Sb26Te53Se21 glass / r2SCAN+rVV10 (remark: a learned potential made the glass) / density: 5.624 g cm⁻³ / elastic modulus (E): 20.963 GPa / average coordination number Z: 2.572 / mean bond distance: 2.803 Å / energy of formation ΔE_f: -0.020 eV atom⁻¹
Ge44Si21Te23Se12 glass / r2SCAN+rVV10 (remark: a learned potential made the glass) / high-frequency dielectric constant: 15.4 / ε_s: 21.2
Si81H19 glass (at.%, 2.246 g/cc) / r2SCAN+rVV10 (remark: a learned potential made the glass) / Cahill-Pohl lower limit to the thermal conductivity at 300 K: 1.1 W/m·K / high-temperature minimum thermal conductivity (Cahill model): 1.3 W/m·K / longitudinal acoustic (LA) sound velocity v_LA: 7.26 km s⁻¹ / shear sound velocity: 4.10 km s⁻¹
(HfO2)0.63(ZrO2)0.22(TiO2)0.15 glass / r2SCAN (remark: a learned potential made the glass) / low-frequency dielectric constant: 21.586